Computed values

* PdB5P7O26 [P2], temperature: 300: r2SCAN meta-GGA lattice thermal conductivity along the most conductive direction at 300 K (BTE, r2SCAN) 17.27 W/mK, mean κ_lat at 300 K with no phonon–isotope scattering (r2SCAN phonon BTE) 12.77 W/mK, four-phonon scattering fraction for heat-carrying modes at 300 K from the Boltzmann transport equation with r2SCAN 11.4 %, phonon MFP at 50% of cumulative κL at 300 K from the Boltzmann transport equation with r2SCAN 23.7 nm, r2SCAN phonon thermal conductivity in the a direction at 300 K from Boltzmann transport theory 15.35 W/mK, component of the lattice thermal conductivity tensor along b at 300 K (DFT-r2SCAN, BTE) 5.39 W/mK
* LiTaO2 [P63/mmc], temperature: 300: r2SCAN meta-GGA lattice thermal conductivity along the most conductive direction at 300 K (BTE, r2SCAN) 35.94 W/mK, mean κ_lat at 300 K with no phonon–isotope scattering (r2SCAN phonon BTE) 26.78 W/mK, four-phonon scattering fraction for heat-carrying modes at 300 K from the Boltzmann transport equation with r2SCAN 8.0 %, phonon MFP at 50% of cumulative κL at 300 K from the Boltzmann transport equation with r2SCAN 41.5 nm, r2SCAN phonon thermal conductivity in the a direction at 300 K from Boltzmann transport theory 35.94 W/mK, component of the lattice thermal conductivity tensor along b at 300 K (DFT-r2SCAN, BTE) 35.94 W/mK
* MgSi10C10 [P3m1], temperature: 300: r2SCAN meta-GGA lattice thermal conductivity along the most conductive direction at 300 K (BTE, r2SCAN) 146.03 W/mK, mean κ_lat at 300 K with no phonon–isotope scattering (r2SCAN phonon BTE) 132.79 W/mK, four-phonon scattering fraction for heat-carrying modes at 300 K from the Boltzmann transport equation with r2SCAN 3.4 %, phonon MFP at 50% of cumulative κL at 300 K from the Boltzmann transport equation with r2SCAN 102.8 nm, r2SCAN phonon thermal conductivity in the a direction at 300 K from Boltzmann transport theory 146.03 W/mK, component of the lattice thermal conductivity tensor along b at 300 K (DFT-r2SCAN, BTE) 146.03 W/mK
* Al2Ga2PbO7 [C2/c], temperature: 300: r2SCAN meta-GGA lattice thermal conductivity along the most conductive direction at 300 K (BTE, r2SCAN) 6.02 W/mK, mean κ_lat at 300 K with no phonon–isotope scattering (r2SCAN phonon BTE) 3.94 W/mK, four-phonon scattering fraction for heat-carrying modes at 300 K from the Boltzmann transport equation with r2SCAN 11.0 %, phonon MFP at 50% of cumulative κL at 300 K from the Boltzmann transport equation with r2SCAN 25.6 nm, r2SCAN phonon thermal conductivity in the a direction at 300 K from Boltzmann transport theory 3.00 W/mK, component of the lattice thermal conductivity tensor along b at 300 K (DFT-r2SCAN, BTE) 2.83 W/mK
* MnGe7O16 [Cmmm], temperature: 300: r2SCAN meta-GGA (remark: without scattering by spins) lattice thermal conductivity along the most conductive direction at 300 K (BTE, r2SCAN) 57.43 W/mK, mean κ_lat at 300 K with no phonon–isotope scattering (r2SCAN phonon BTE) 39.16 W/mK, r2SCAN phonon thermal conductivity in the a direction at 300 K from Boltzmann transport theory 27.31 W/mK, component of the lattice thermal conductivity tensor along b at 300 K (DFT-r2SCAN, BTE) 27.91 W/mK, c-axis phonon thermal conductivity κph at T = 300 K (Boltzmann transport equation, r²SCAN meta-GGA) 57.43 W/mK
* Si3C2S2 [P42/nmc]: r²SCAN+D4 lattice thermal conductivity along the most conductive direction at 300 K (BTE, r2SCAN) 158.67 W/mK
* ordered In0.2Ga0.8N [P21]: r2SCAN meta-GGA lattice thermal conductivity along the most conductive direction at 300 K (BTE, r2SCAN) 81.98 W/mK
* TiPt2O6 [Pnn2]: r2SCAN meta-GGA lattice thermal conductivity along the most conductive direction at 300 K (BTE, r2SCAN) 32.70 W/mK
* Bi2SrLi6Te [R3m], temperature: 300: r²SCAN+rVV10 lattice thermal conductivity along the most conductive direction at 300 K (BTE, r2SCAN) 1.79 W/mK, mean κ_lat at 300 K with no phonon–isotope scattering (r2SCAN phonon BTE) 1.62 W/mK, four-phonon scattering fraction for heat-carrying modes at 300 K from the Boltzmann transport equation with r2SCAN 23.2 %, phonon MFP at 50% of cumulative κL at 300 K from the Boltzmann transport equation with r2SCAN 22.5 nm, r2SCAN phonon thermal conductivity in the a direction at 300 K from Boltzmann transport theory 1.79 W/mK, component of the lattice thermal conductivity tensor along b at 300 K (DFT-r2SCAN, BTE) 1.79 W/mK
* GaAuCd2Te4 [I-42m], temperature: 300: r²SCAN+rVV10 lattice thermal conductivity along the most conductive direction at 300 K (BTE, r2SCAN) 0.65 W/mK, mean κ_lat at 300 K with no phonon–isotope scattering (r2SCAN phonon BTE) 0.63 W/mK, four-phonon scattering fraction for heat-carrying modes at 300 K from the Boltzmann transport equation with r2SCAN 37.6 %, phonon MFP at 50% of cumulative κL at 300 K from the Boltzmann transport equation with r2SCAN 9.6 nm, r2SCAN phonon thermal conductivity in the a direction at 300 K from Boltzmann transport theory 0.65 W/mK, component of the lattice thermal conductivity tensor along b at 300 K (DFT-r2SCAN, BTE) 0.65 W/mK
* trirutile-type magnesium bismuthate, temperature: 300, grain: 50: r2SCAN meta-GGA lattice thermal conductivity along the most conductive direction at 300 K (BTE, r2SCAN) 13.46 W/mK, mean κ_lat at 300 K with no phonon–isotope scattering (r2SCAN phonon BTE) 13.45 W/mK, four-phonon scattering fraction for heat-carrying modes at 300 K from the Boltzmann transport equation with r2SCAN 5.6 %, phonon MFP at 50% of cumulative κL at 300 K from the Boltzmann transport equation with r2SCAN 75.8 nm, r2SCAN phonon thermal conductivity in the a direction at 300 K from Boltzmann transport theory 13.38 W/mK, component of the lattice thermal conductivity tensor along b at 300 K (DFT-r2SCAN, BTE) 13.38 W/mK
* Ba3SiTe5 [Pnma], temperature: 300: r²SCAN+rVV10 lattice thermal conductivity along the most conductive direction at 300 K (BTE, r2SCAN) 0.40 W/mK, mean κ_lat at 300 K with no phonon–isotope scattering (r2SCAN phonon BTE) 0.39 W/mK, four-phonon scattering fraction for heat-carrying modes at 300 K from the Boltzmann transport equation with r2SCAN 14.6 %, phonon MFP at 50% of cumulative κL at 300 K from the Boltzmann transport equation with r2SCAN 9.9 nm, r2SCAN phonon thermal conductivity in the a direction at 300 K from Boltzmann transport theory 0.37 W/mK, component of the lattice thermal conductivity tensor along b at 300 K (DFT-r2SCAN, BTE) 0.39 W/mK
* Ga2InN3 [Cmc21], temperature: 300: r²SCAN+rVV10 lattice thermal conductivity along the most conductive direction at 300 K (BTE, r2SCAN) 71.25 W/mK, mean κ_lat at 300 K with no phonon–isotope scattering (r2SCAN phonon BTE) 72.30 W/mK, four-phonon scattering fraction for heat-carrying modes at 300 K from the Boltzmann transport equation with r2SCAN 3.4 %, phonon MFP at 50% of cumulative κL at 300 K from the Boltzmann transport equation with r2SCAN 437.0 nm, r2SCAN phonon thermal conductivity in the a direction at 300 K from Boltzmann transport theory 64.51 W/mK, component of the lattice thermal conductivity tensor along b at 300 K (DFT-r2SCAN, BTE) 69.05 W/mK
* ordered Hf0.25Ti0.75O2 [P-1]: r2SCAN meta-GGA lattice thermal conductivity along the most conductive direction at 300 K (BTE, r2SCAN) 4.19 W/mK
* ordered Ga0.75Al0.25N [Cm]: r2SCAN meta-GGA lattice thermal conductivity along the most conductive direction at 300 K (BTE, r2SCAN) 158.70 W/mK
* Sc7As3Se6 [P4/mmm], temperature: 300: r2SCAN meta-GGA (remark: without scattering by electrons) lattice thermal conductivity along the most conductive direction at 300 K (BTE, r2SCAN) 8.56 W/mK, mean κ_lat at 300 K with no phonon–isotope scattering (r2SCAN phonon BTE) 6.83 W/mK, r2SCAN phonon thermal conductivity in the a direction at 300 K from Boltzmann transport theory 5.74 W/mK, component of the lattice thermal conductivity tensor along b at 300 K (DFT-r2SCAN, BTE) 5.74 W/mK, c-axis phonon thermal conductivity κph at T = 300 K (Boltzmann transport equation, r²SCAN meta-GGA) 8.56 W/mK
* BeGeAs2 [I-42d], temperature: 300: r2SCAN meta-GGA lattice thermal conductivity along the most conductive direction at 300 K (BTE, r2SCAN) 45.92 W/mK, mean κ_lat at 300 K with no phonon–isotope scattering (r2SCAN phonon BTE) 47.92 W/mK, four-phonon scattering fraction for heat-carrying modes at 300 K from the Boltzmann transport equation with r2SCAN 6.0 %, phonon MFP at 50% of cumulative κL at 300 K from the Boltzmann transport equation with r2SCAN 327.8 nm, r2SCAN phonon thermal conductivity in the a direction at 300 K from Boltzmann transport theory 45.92 W/mK, component of the lattice thermal conductivity tensor along b at 300 K (DFT-r2SCAN, BTE) 45.92 W/mK
* Be6Al6C3Se5S4 [P1]: r2SCAN meta-GGA lattice thermal conductivity along the most conductive direction at 300 K (BTE, r2SCAN) 23.21 W/mK, r2SCAN isotope effect P = (κ_pure − κ_nat)/κ_nat on the lattice thermal conductivity at 300 K 9.7 %
* Ga4As3P [P-43m]: r2SCAN meta-GGA lattice thermal conductivity along the most conductive direction at 300 K (BTE, r2SCAN) 38.24 W/mK
* InGaN2 [I-42d], temperature: 300: r²SCAN+rVV10 lattice thermal conductivity along the most conductive direction at 300 K (BTE, r2SCAN) 65.83 W/mK, mean κ_lat at 300 K with no phonon–isotope scattering (r2SCAN phonon BTE) 67.57 W/mK, four-phonon scattering fraction for heat-carrying modes at 300 K from the Boltzmann transport equation with r2SCAN 4.2 %, phonon MFP at 50% of cumulative κL at 300 K from the Boltzmann transport equation with r2SCAN 216.5 nm, r2SCAN phonon thermal conductivity in the a direction at 300 K from Boltzmann transport theory 65.83 W/mK, component of the lattice thermal conductivity tensor along b at 300 K (DFT-r2SCAN, BTE) 65.83 W/mK
* AlIn2Sb3 [I-4m2]: r²SCAN+rVV10 lattice thermal conductivity along the most conductive direction at 300 K (BTE, r2SCAN) 13.58 W/mK
* WBSe3 [P-3m1], temperature: 300: r²SCAN+rVV10 lattice thermal conductivity along the most conductive direction at 300 K (BTE, r2SCAN) 71.76 W/mK, mean κ_lat at 300 K with no phonon–isotope scattering (r2SCAN phonon BTE) 68.55 W/mK, four-phonon scattering fraction for heat-carrying modes at 300 K from the Boltzmann transport equation with r2SCAN 2.8 %, phonon MFP at 50% of cumulative κL at 300 K from the Boltzmann transport equation with r2SCAN 146.6 nm, r2SCAN phonon thermal conductivity in the a direction at 300 K from Boltzmann transport theory 71.76 W/mK, component of the lattice thermal conductivity tensor along b at 300 K (DFT-r2SCAN, BTE) 71.76 W/mK
* CdRb2GeTe4 [Fddd], temperature: 300: r²SCAN+rVV10 lattice thermal conductivity along the most conductive direction at 300 K (BTE, r2SCAN) 0.48 W/mK, mean κ_lat at 300 K with no phonon–isotope scattering (r2SCAN phonon BTE) 0.36 W/mK, four-phonon scattering fraction for heat-carrying modes at 300 K from the Boltzmann transport equation with r2SCAN 20.6 %, phonon MFP at 50% of cumulative κL at 300 K from the Boltzmann transport equation with r2SCAN 4.6 nm, r2SCAN phonon thermal conductivity in the a direction at 300 K from Boltzmann transport theory 0.48 W/mK, component of the lattice thermal conductivity tensor along b at 300 K (DFT-r2SCAN, BTE) 0.26 W/mK
* Be5PoTe4 [I-4m2], temperature: 300: r²SCAN+rVV10 lattice thermal conductivity along the most conductive direction at 300 K (BTE, r2SCAN) 48.44 W/mK, mean κ_lat at 300 K with no phonon–isotope scattering (r2SCAN phonon BTE) 60.32 W/mK, four-phonon scattering fraction for heat-carrying modes at 300 K from the Boltzmann transport equation with r2SCAN 9.5 %, phonon MFP at 50% of cumulative κL at 300 K from the Boltzmann transport equation with r2SCAN 136.3 nm, r2SCAN phonon thermal conductivity in the a direction at 300 K from Boltzmann transport theory 48.44 W/mK, component of the lattice thermal conductivity tensor along b at 300 K (DFT-r2SCAN, BTE) 48.44 W/mK